{"compound": "zirconium cobalt hydride (ZrCoH3)", "space_group": "No. 63", "system": "(100) slab, 3.5 Å film", "method": "LDA", "electron work function [eV]": 3.97}
{"compound": "HfTiGe2Si2", "space_group": "No. 22", "system": "(110) slab, 6.5 Å film", "method": "PBEsol", "electron work function [eV]": 4.57}
{"compound": "silver selenide (AgSe)", "space_group": "No. 216", "system": "(110) slab, 14.8 Å film", "method": "revPBE+D3(BJ)", "electron work function [eV]": 5.77}
{"compound": "TiGeSi", "space_group": "No. 43", "system": "(010) slab, 10.8 Å film", "method": "LDA", "electron work function [eV]": 4.15}